| Crystal | Case | Functional | Remark | log10(k_Eyring/s⁻¹) per bond at 80 °C with 1 mol/L etchant |
|---|---|---|---|---|
| the aqueous oxidation of the Si-Si bond of SiH2F-SiH3 (a cluster model of silicon) by ClO⁻ | 3 further explicit waters, etchant at 1 mol/L, multistep oxidation | r²SCAN-D4/SMD//B3LYP-D4 | this method missed its lab check; the change with temperature is unreliable; rough, as its top isn't a saddle; only the oxidant's O transfer was searched, and its Cl transfer may be much faster | 5.7 |
| the aqueous cleavage of the Ge-Se bond of GeH2(OH)-SeGeH3 (a cluster model of GeSe) by HF | 3 further explicit waters, etchant at 1 mol/L, associative path | LC-ωPBE-D3(BJ)/SMD//B3LYP-D4 | this method missed its lab check; the change with temperature is unreliable | 1.5 |